Relaxed structures from a DFT study of MoI4 adsorbed on Mo(110) precovered with 14.3 Zn per nm²

They can include metastable forms and reference structures, such as a clean host or a free molecule. Learned potentials proposed many of the starting structures, and made any amorphous part.

A slab (I4Mo65Zn16, net moment 1.4 μB), relaxed in rev-vdW-DF2 with the first 32 atoms held:
85
Lattice="10.9074 0 0 -3.6358 10.2836 0 0 0 25" pbc="T T F"
Mo 0 0 6
Mo 2.727 0 6
Mo 5.454 0 6
Mo 8.181 0 6
Mo -0.909 2.571 6
Mo 1.818 2.571 6
Mo 4.545 2.571 6
Mo 7.272 2.571 6
Mo -1.818 5.142 6
Mo 0.909 5.142 6
Mo 3.636 5.142 6
Mo 6.363 5.142 6
Mo -2.727 7.713 6
Mo 0 7.713 6
Mo 2.727 7.713 6
Mo 5.454 7.713 6
Mo 0.909 1.285 8.226
Mo 3.636 1.285 8.226
Mo 6.363 1.285 8.226
Mo 9.089 1.285 8.226
Mo 0 3.856 8.226
Mo 2.727 3.856 8.226
Mo 5.454 3.856 8.226
Mo 8.181 3.856 8.226
Mo -0.909 6.427 8.226
Mo 1.818 6.427 8.226
Mo 4.545 6.427 8.226
Mo 7.272 6.427 8.226
Mo -1.818 8.998 8.226
Mo 0.909 8.998 8.226
Mo 3.636 8.998 8.226
Mo 6.363 8.998 8.226
Mo -0.001 0.001 10.447
Mo 7.273 2.57 10.447
Mo 0.913 5.147 10.44
Mo 3.644 5.136 10.448
Mo -0.007 7.718 10.447
Mo 2.724 7.707 10.44
Mo 2.725 0.001 10.462
Mo 5.45 0.001 10.468
Mo 8.182 0.004 10.464
Mo 1.821 2.57 10.468
Mo 4.546 2.57 10.463
Mo 9.997 2.567 10.464
Mo -1.819 5.145 10.466
Mo 6.364 5.14 10.462
Mo -2.728 7.715 10.461
Mo 5.455 7.71 10.466
Mo 0.924 1.301 12.65
Mo 6.346 1.269 12.649
Mo 9.089 1.286 12.649
Mo 2.728 3.862 12.635
Mo 5.466 3.851 12.646
Mo 8.191 3.879 12.644
Mo -0.903 6.43 12.63
Mo 1.818 6.427 12.584
Mo 4.54 6.425 12.631
Mo -1.829 9.003 12.643
Mo 0.908 8.992 12.634
Mo 6.352 8.977 12.645
Mo 3.635 1.285 12.715
Mo 0.007 3.865 12.679
Mo 7.272 6.428 12.716
Mo 3.629 8.99 12.679
Zn 10.761 0.103 14.82
Zn 7.4 2.482 14.819
Zn 4.61 2.62 14.832
Zn -0.861 2.651 14.793
Zn 3.643 5.141 14.829
Zn 6.343 5.069 14.837
Zn 0.952 5.215 14.799
Zn 2.672 7.648 14.799
Zn -0.019 7.722 14.829
Zn -2.72 7.799 14.835
Zn -0.992 10.242 14.831
Zn 4.479 10.216 14.793
Zn 1.894 2.633 14.863
Zn -1.789 5.246 14.858
Zn 5.413 7.623 14.858
Zn 1.725 10.228 14.863
Mo 9.07 1.3 16.834
I 6.353 0.769 17.435
I 0.879 1.833 17.439
I 8.516 4.024 17.409
I 5.989 8.861 17.413

A slab (I4Mo65Zn16, net moment 1.4 μB), relaxed in rev-vdW-DF2 with the first 32 atoms held:
85
Lattice="10.9074 0 0 -3.6358 10.2836 0 0 0 25" pbc="T T F"
Mo 0 0 6
Mo 2.727 0 6
Mo 5.454 0 6
Mo 8.181 0 6
Mo -0.909 2.571 6
Mo 1.818 2.571 6
Mo 4.545 2.571 6
Mo 7.272 2.571 6
Mo -1.818 5.142 6
Mo 0.909 5.142 6
Mo 3.636 5.142 6
Mo 6.363 5.142 6
Mo -2.727 7.713 6
Mo 0 7.713 6
Mo 2.727 7.713 6
Mo 5.454 7.713 6
Mo 0.909 1.285 8.226
Mo 3.636 1.285 8.226
Mo 6.363 1.285 8.226
Mo 9.089 1.285 8.226
Mo 0 3.856 8.226
Mo 2.727 3.856 8.226
Mo 5.454 3.856 8.226
Mo 8.181 3.856 8.226
Mo -0.909 6.427 8.226
Mo 1.818 6.427 8.226
Mo 4.545 6.427 8.226
Mo 7.272 6.427 8.226
Mo -1.818 8.998 8.226
Mo 0.909 8.998 8.226
Mo 3.636 8.998 8.226
Mo 6.363 8.998 8.226
Mo 0.007 0.002 10.444
Mo 1.817 2.563 10.441
Mo 9.997 2.572 10.443
Mo 6.362 5.142 10.445
Mo 2.726 7.713 10.45
Mo 5.453 0.003 10.466
Mo 8.179 0.001 10.468
Mo 4.546 2.568 10.47
Mo 7.268 2.572 10.459
Mo 0.909 5.142 10.462
Mo 3.64 5.146 10.461
Mo 9.087 5.142 10.455
Mo -2.723 7.715 10.466
Mo 0.002 7.714 10.463
Mo 5.451 7.712 10.464
Mo -0.901 10.277 10.454
Mo 0.91 1.28 12.59
Mo 9.098 1.285 12.636
Mo 0.002 3.845 12.624
Mo 8.183 3.86 12.612
Mo 1.799 6.405 12.64
Mo 4.546 6.434 12.642
Mo 7.285 6.434 12.645
Mo -1.816 8.999 12.633
Mo 3.648 9.025 12.649
Mo 3.637 1.288 12.652
Mo 6.365 1.29 12.702
Mo 2.72 3.847 12.672
Mo 5.452 3.85 12.666
Mo -0.909 6.425 12.707
Mo 0.917 8.984 12.67
Mo 6.359 9 12.689
Zn 2.653 0.039 14.834
Zn 5.346 0.02 14.827
Zn -0.023 0.106 14.806
Zn 1.702 2.551 14.798
Zn 9.915 2.63 14.828
Zn 7.216 2.737 14.815
Zn 0.736 5.111 14.85
Zn 8.932 5.145 14.808
Zn 3.498 5.152 14.78
Zn 6.146 5.301 14.83
Zn 2.712 7.725 14.813
Zn 8.13 7.807 14.841
Zn 5.354 7.861 14.812
Zn 8.129 0.19 14.872
Zn 4.468 2.576 14.872
Zn -0.055 7.797 14.863
Mo 4.184 6.61 16.85
I 1.386 6.431 17.356
I 6.948 6.66 17.409
I 4.263 3.845 17.49
I 4.037 9.365 17.451

A slab (I4Mo65Zn16, net moment 1.6 μB), relaxed in rev-vdW-DF2 with the first 32 atoms held:
85
Lattice="10.9074 0 0 -3.6358 10.2836 0 0 0 25" pbc="T T F"
Mo 0 0 6
Mo 2.727 0 6
Mo 5.454 0 6
Mo 8.181 0 6
Mo -0.909 2.571 6
Mo 1.818 2.571 6
Mo 4.545 2.571 6
Mo 7.272 2.571 6
Mo -1.818 5.142 6
Mo 0.909 5.142 6
Mo 3.636 5.142 6
Mo 6.363 5.142 6
Mo -2.727 7.713 6
Mo 0 7.713 6
Mo 2.727 7.713 6
Mo 5.454 7.713 6
Mo 0.909 1.285 8.226
Mo 3.636 1.285 8.226
Mo 6.363 1.285 8.226
Mo 9.089 1.285 8.226
Mo 0 3.856 8.226
Mo 2.727 3.856 8.226
Mo 5.454 3.856 8.226
Mo 8.181 3.856 8.226
Mo -0.909 6.427 8.226
Mo 1.818 6.427 8.226
Mo 4.545 6.427 8.226
Mo 7.272 6.427 8.226
Mo -1.818 8.998 8.226
Mo 0.909 8.998 8.226
Mo 3.636 8.998 8.226
Mo 6.363 8.998 8.226
Mo 2.726 0.005 10.447
Mo 4.54 2.57 10.447
Mo 1.82 10.282 10.447
Mo 0.001 0.001 10.465
Mo 8.179 0.002 10.462
Mo 1.816 2.572 10.454
Mo 7.268 2.576 10.458
Mo 9.998 2.568 10.461
Mo -1.814 5.139 10.452
Mo 0.912 5.143 10.461
Mo 3.635 5.14 10.465
Mo 6.366 5.142 10.461
Mo -2.726 7.709 10.46
Mo -0.006 7.715 10.458
Mo 2.725 7.714 10.462
Mo 5.448 7.717 10.454
Mo 0.914 1.286 12.638
Mo 3.635 1.286 12.598
Mo 6.355 1.294 12.639
Mo 2.729 3.851 12.638
Mo 7.257 6.438 12.605
Mo 0.898 9.002 12.639
Mo 3.625 9.006 12.639
Mo 9.083 1.29 12.658
Mo 8.17 3.838 12.66
Mo 0.002 3.855 12.671
Mo 5.471 3.864 12.689
Mo -0.896 6.443 12.66
Mo 1.811 6.432 12.658
Mo 4.551 6.448 12.671
Mo -1.819 8.979 12.689
Mo 6.345 8.986 12.671
Zn 2.841 0.012 14.803
Zn -0.785 2.418 14.847
Zn 1.919 2.499 14.816
Zn 4.571 2.459 14.803
Zn -1.656 5.027 14.763
Zn 1.094 5.076 14.847
Zn 3.76 5.061 14.796
Zn 6.552 5.093 14.836
Zn -2.618 7.55 14.836
Zn 2.844 7.64 14.819
Zn -3.518 10.194 14.796
Zn 1.945 10.194 14.802
Zn 4.653 10.197 14.819
Zn 7.32 2.426 14.864
Zn 5.562 7.635 14.924
Zn 0.152 7.715 14.864
Mo 8.068 5.864 16.96
I 6.646 3.487 17.446
I -0.548 4.245 17.361
I -1.072 7.998 17.445
I 5.879 7.414 17.663

A slab (I4Mo65Zn16, net moment 1.4 μB), relaxed in rev-vdW-DF2 with the first 32 atoms held:
85
Lattice="10.9074 0 0 -3.6358 10.2836 0 0 0 25" pbc="T T F"
Mo 0 0 6
Mo 2.727 0 6
Mo 5.454 0 6
Mo 8.181 0 6
Mo -0.909 2.571 6
Mo 1.818 2.571 6
Mo 4.545 2.571 6
Mo 7.272 2.571 6
Mo -1.818 5.142 6
Mo 0.909 5.142 6
Mo 3.636 5.142 6
Mo 6.363 5.142 6
Mo -2.727 7.713 6
Mo 0 7.713 6
Mo 2.727 7.713 6
Mo 5.454 7.713 6
Mo 0.909 1.285 8.226
Mo 3.636 1.285 8.226
Mo 6.363 1.285 8.226
Mo 9.089 1.285 8.226
Mo 0 3.856 8.226
Mo 2.727 3.856 8.226
Mo 5.454 3.856 8.226
Mo 8.181 3.856 8.226
Mo -0.909 6.427 8.226
Mo 1.818 6.427 8.226
Mo 4.545 6.427 8.226
Mo 7.272 6.427 8.226
Mo -1.818 8.998 8.226
Mo 0.909 8.998 8.226
Mo 3.636 8.998 8.226
Mo 6.363 8.998 8.226
Mo -0.001 0.001 10.447
Mo 7.273 2.57 10.447
Mo 0.912 5.147 10.44
Mo 3.643 5.137 10.447
Mo -0.008 7.718 10.448
Mo 2.723 7.708 10.44
Mo 2.726 0.001 10.463
Mo 5.45 0.001 10.468
Mo 8.182 0.004 10.464
Mo 1.821 2.57 10.468
Mo 4.546 2.57 10.462
Mo 9.997 2.567 10.464
Mo -1.819 5.145 10.466
Mo 6.364 5.139 10.461
Mo -2.728 7.715 10.461
Mo 5.454 7.71 10.465
Mo 9.09 1.285 12.647
Mo 2.727 3.862 12.636
Mo 5.465 3.853 12.641
Mo 8.19 3.878 12.645
Mo -0.904 6.43 12.629
Mo 1.817 6.427 12.585
Mo 4.539 6.424 12.628
Mo -1.831 9.003 12.647
Mo 0.908 8.994 12.637
Mo 6.352 8.976 12.644
Mo 0.925 1.302 12.65
Mo 3.636 1.286 12.713
Mo 6.348 1.27 12.651
Mo 0.006 3.864 12.68
Mo 7.271 6.427 12.716
Mo 3.629 8.99 12.679
Zn 10.784 0.091 14.818
Zn 7.416 2.466 14.818
Zn -0.843 2.634 14.794
Zn 4.625 2.612 14.827
Zn 3.656 5.133 14.829
Zn 6.357 5.054 14.835
Zn 0.963 5.206 14.799
Zn 2.684 7.641 14.799
Zn -0.008 7.712 14.829
Zn -2.709 7.786 14.839
Zn -0.97 10.235 14.829
Zn 4.498 10.207 14.793
Zn 1.912 2.623 14.866
Zn -1.775 5.23 14.856
Zn 5.422 7.608 14.856
Zn 1.744 10.226 14.866
Mo 9.115 1.264 16.84
I 8.481 3.973 17.404
I 6.11 8.835 17.398
I 6.421 0.649 17.457
I 0.904 1.875 17.452

A slab (I4Mo65Zn16, net moment 1.6 μB), relaxed in rev-vdW-DF2 with the first 32 atoms held:
85
Lattice="10.9074 0 0 -3.6358 10.2836 0 0 0 25" pbc="T T F"
Mo 0 0 6
Mo 2.727 0 6
Mo 5.454 0 6
Mo 8.181 0 6
Mo -0.909 2.571 6
Mo 1.818 2.571 6
Mo 4.545 2.571 6
Mo 7.272 2.571 6
Mo -1.818 5.142 6
Mo 0.909 5.142 6
Mo 3.636 5.142 6
Mo 6.363 5.142 6
Mo -2.727 7.713 6
Mo 0 7.713 6
Mo 2.727 7.713 6
Mo 5.454 7.713 6
Mo 0.909 1.285 8.226
Mo 3.636 1.285 8.226
Mo 6.363 1.285 8.226
Mo 9.089 1.285 8.226
Mo 0 3.856 8.226
Mo 2.727 3.856 8.226
Mo 5.454 3.856 8.226
Mo 8.181 3.856 8.226
Mo -0.909 6.427 8.226
Mo 1.818 6.427 8.226
Mo 4.545 6.427 8.226
Mo 7.272 6.427 8.226
Mo -1.818 8.998 8.226
Mo 0.909 8.998 8.226
Mo 3.636 8.998 8.226
Mo 6.363 8.998 8.226
Mo 2.726 0.005 10.447
Mo 4.54 2.57 10.447
Mo 1.82 10.282 10.447
Mo 0.001 0.001 10.464
Mo 8.179 0.002 10.462
Mo 1.817 2.572 10.454
Mo 7.268 2.576 10.458
Mo 9.998 2.568 10.461
Mo -1.814 5.139 10.452
Mo 0.912 5.143 10.461
Mo 3.635 5.14 10.465
Mo 6.366 5.143 10.461
Mo -2.726 7.709 10.46
Mo -0.006 7.715 10.458
Mo 2.725 7.714 10.462
Mo 5.448 7.717 10.454
Mo 0.914 1.286 12.637
Mo 3.635 1.286 12.598
Mo 6.355 1.294 12.638
Mo 2.729 3.851 12.639
Mo 7.257 6.438 12.605
Mo 0.898 9.002 12.64
Mo 3.625 9.006 12.639
Mo 9.083 1.29 12.657
Mo 8.17 3.839 12.661
Mo 0.002 3.855 12.671
Mo 5.472 3.864 12.689
Mo -0.896 6.444 12.66
Mo 1.811 6.432 12.658
Mo 4.551 6.448 12.671
Mo -1.82 8.979 12.689
Mo 6.345 8.986 12.67
Zn 2.84 0.012 14.804
Zn -0.787 2.42 14.847
Zn 1.917 2.498 14.816
Zn 4.57 2.46 14.803
Zn -1.656 5.03 14.764
Zn 1.094 5.075 14.848
Zn 3.76 5.061 14.796
Zn 6.554 5.094 14.836
Zn -2.619 7.554 14.837
Zn 2.843 7.641 14.819
Zn -3.518 10.196 14.795
Zn 1.945 10.196 14.801
Zn 4.653 10.197 14.819
Zn 7.319 2.425 14.864
Zn 5.561 7.635 14.923
Zn 0.152 7.714 14.864
Mo 8.074 5.875 16.96
I 6.644 3.5 17.441
I -0.546 4.249 17.361
I -1.062 8.004 17.448
I 5.884 7.424 17.662
